DFT results

Within r2SCAN, an H atom (neighbours Ga at 1.67 Å (which has 4 O), Ga at 1.73 Å (3 O); nearest O at 2.56 and 2.62 Å) at an O vacancy holding one H (charge -1; as H on metal; the missing O was bonded to 1 In and 2 Ga; nearest metals Ga at 1.7 Å, Ga at 1.8 Å, In at 2.5 Å, Ga at 3.4 Å and Zn at 3.4 Å) in amorphous InGaZnO4 cooled from the melt at 270 K/ps (remark: such values missed their lab check, which had only other elements; a learned potential made the glass; metals trap two of the electrons, and in HSE06 such forms are almost never as stable as charge +1; includes a lasting rearrangement of the glass) is found to have a ²H quadrupole coupling constant C_Q of 0.100 MHz and a quadrupolar asymmetry of 0.04.

Within HSE06 on r²SCAN geometries, an H atom (neighbours In at 1.88 Å (which has 4 O), In at 2.10 Å (5 O); nearest O at 2.70 and 2.72 Å) at an O vacancy holding two H (charge +2; as one H on metal and a hydroxyl; the missing O was bonded to 4 In; nearest metals In at 2.1 Å, In at 2.5 Å, In at 2.8 Å, In at 2.9 Å and In at 3.5 Å) in amorphous form of In2O3 (remark: such values missed their lab check, which had only other elements; a learned potential made the glass) is found to have a ²H quadrupole coupling constant C_Q of 0.034 MHz and a quadrupolar asymmetry of 0.72.

Within r2SCAN, an H atom (neighbours Zn at 1.76 Å (which has 4 O), In at 1.87 Å (5 O); nearest O at 2.61 and 2.64 Å) at interstitial H (charge -1; as H on metal; nearest metals Zn at 1.8 Å, In at 1.9 Å, Zn at 3.0 Å, Zn at 3.1 Å and In at 3.2 Å) in amorphous multicomponent oxide with In, Ga and Zn cations in a mole ratio of 4:2:3 (remark: such values missed their lab check, which had only other elements; a learned potential made the glass; usually not the lowest form at this charge) is found to have a ²H quadrupole coupling constant C_Q of 0.064 MHz and a quadrupolar asymmetry of 0.09.

Within r2SCAN, an H atom (neighbours Ga at 1.63 Å (which has 4 O), Zn at 1.70 Å (3 O); nearest O at 2.51 and 2.57 Å) at an O vacancy holding two H (charge 0; as two H on metals; the missing O was bonded to 1 In and 2 Ga; nearest metals Ga at 1.8 Å, In at 2.1 Å, Ga at 2.5 Å, Zn at 3.3 Å and Ga at 3.4 Å) in amorphous multicomponent oxide with In, Ga and Zn cations in a mole ratio of 2:3:1 (remark: such values missed their lab check, which had only other elements; a learned potential made the glass) is found to have a ²H quadrupole coupling constant C_Q of 0.090 MHz and a quadrupolar asymmetry of 0.09.